Compound & Symmetry & Functional & Result \\
\hline
Ti2Nb2Co & I4/mmm, tetragonal & r²SCAN & largest spin moment within a sphere 1.41 μB \\
AgUBr6 & P-31m, trigonal & r2SCAN+rVV10 & mean electron effective mass 6.30 m_e \\
Bi4V2O11 & Cm, monoclinic & r²SCAN & elastic constant (C11) 95.1 GPa; elastic constant (C12) 43.7 GPa; elastic constant (C13) 27.2 GPa; elastic constant (C22) 83.6 GPa; elastic constant (C23) 37.1 GPa; elastic constant (C33) 93.3 GPa \\
Ni3RhPt3 & R-3 & r²SCAN & volume 13.3 Å³/atom \\
Ba7Au2N2 & C2/m, monoclinic & r²SCAN & plasma frequency 1.50 eV; rms Fermi velocity 2.49 ×10⁵ m/s; resistivity times mean free path 57.3 ×10⁻¹⁶ Ω m²; lowest plasma frequency 1.32 eV; highest plasma frequency 1.81 eV; resistivity times mean free path along best axis 39.9 ×10⁻¹⁶ Ω m² \\
RuRh6Pd & P4/mmm & r²SCAN & interband ε2 (3 eV) 17; interband ε2 (5 eV) 4.1 \\
Ti4SnC2Te & P-6m2, hexagonal & r²SCAN & calculated band gap with spin-orbit coupling 0.00 eV \\
Ni13Ir3 & Amm2, orthorhombic & r²SCAN & states at the Fermi level per eV per atom of its element (Ni 3d) 1.13; states at the Fermi level per eV per atom of its element (Ir 5d) 0.99 \\
Ra2YbAg5S6 & C2/m, monoclinic & r²SCAN & site moments (Yb) 0.60 μB \\
Hf2AlGe4 & P-4m2, tetragonal & r²SCAN & electrons per atom (filled shells, Hf 5d) 3.2; band centre from the Fermi level (filled shells, Hf 5d) -2.57 eV; electrons per atom (filled shells, Al 3p) 2.1; band centre from the Fermi level (filled shells, Al 3p) -4.28 eV; electrons per atom (filled shells, Ge 4s) 1.3; band centre from the Fermi level (filled shells, Ge 4s) -8.73 eV \\
RbAgThTe3 & Cmcm, orthorhombic & r2SCAN+rVV10 & mean electron effective mass 0.93 m_e \\
Y3ScAs4 & Cmmm, orthorhombic & r²SCAN & calculated band gap 0.00 eV \\
HfFe4Al8 & I4/mmm, tetragonal & r²SCAN & plasma frequency 3.62 eV; rms Fermi velocity 4.17 ×10⁵ m/s; resistivity times mean free path 17.8 ×10⁻¹⁶ Ω m²; lowest plasma frequency 2.94 eV; highest plasma frequency 3.92 eV; resistivity times mean free path along best axis 15.3 ×10⁻¹⁶ Ω m² \\
Ag2PbGeSe4 & I222 & r2SCAN+rVV10 & calculated least direct gap 0.53 eV; calculated band gap with spin-orbit coupling 0.00 eV \\
SrCuZnGa2 & I-4m2, tetragonal & r²SCAN & states at the Fermi level per eV per atom of its element (Sr 4d) 0.53; states at the Fermi level per eV per atom of its element (Cu 3d) 0.13; states at the Fermi level per eV per atom of its element (Zn 3d) 0.016; states at the Fermi level per eV per atom of its element (Ga 4s) 0.048; states at the Fermi level per eV per atom of its element (Ga 4p) 0.58 \\
Zr5Mn4Ni & P4/mmm, tetragonal & r²SCAN & magnetisation 0.036 T; spin polarisation at Fermi level -3 % \\
Ca2Au3Sb & Fmmm, orthorhombic & r²SCAN & reflectance (450 nm) 42 %; reflectance (550 nm) 54 %; reflectance (633 nm) 52 %; reflectance (650 nm) 52 % \\
Rb3KLi2Bi2 & P3m1 & r2SCAN+rVV10 & electrons per atom (filled shells, Rb 4p) 6.0; band centre from the valence band top (filled shells, Rb 4p) -12.18 eV; electrons per atom (filled shells, K 3p) 6.0; band centre from the valence band top (filled shells, K 3p) -14.98 eV; electrons per atom (filled shells, Bi 6s) 1.8; band centre from the valence band top (filled shells, Bi 6s) -9.23 eV \\
HfNi3Zn9 & C2/m, monoclinic & r²SCAN & plasma frequency 3.75 eV; rms Fermi velocity 4.50 ×10⁵ m/s; resistivity times mean free path 16.9 ×10⁻¹⁶ Ω m²; lowest plasma frequency 3.46 eV; highest plasma frequency 4.07 eV; resistivity times mean free path along best axis 14.9 ×10⁻¹⁶ Ω m² \\
Cr2MnFeN & P4/mmm, tetragonal & r²SCAN & electrons per atom (filled shells, Cr 3d) 5.0; band centre from the Fermi level (filled shells, Cr 3d) -2.50 eV; electrons per atom (filled shells, Mn 3d) 5.5; band centre from the Fermi level (filled shells, Mn 3d) -3.21 eV; electrons per atom (filled shells, Fe 3d) 6.7; band centre from the Fermi level (filled shells, Fe 3d) -2.46 eV \\
Sr2MgIn & P4/mmm, tetragonal & r²SCAN & volume 34.5 Å³/atom \\
Sr2Ni4InGe3 & P-4m2, tetragonal & r²SCAN & unscreened plasma energy of free electrons 4.28 eV; least unscreened plasma energy over polarisations 3.46 eV; lowest plasmon 13.53 eV; plasmonic quality −ε1/ε2 at 633 nm 0.64; sunlight absorbed by an opaque piece 38 %; daylight through a 10 nm film 39 % \\
FeB4 (iron tetraboride) & Immm, orthorhombic & r²SCAN & electrons per atom (filled shells, Fe 3d) 6.8; band centre from the Fermi level (filled shells, Fe 3d) -3.82 eV; electrons per atom (filled shells, B 2p) 2.4; band centre from the Fermi level (filled shells, B 2p) -6.91 eV \\
AgCuAl2Te4 & I-4, tetragonal & r2SCAN+rVV10 & elastic constant (C16) 0.2 GPa \\